ωB97X-D3(BJ) gives gaseous WO2H(OiPr)⁺ (doublet, cation of: hydrido(isopropoxo)dioxotungsten) a Hirshfeld spin population on the terminal H atom bonded to the central W of 0.00 and an isopropoxide Hirshfeld spin population of 0.96.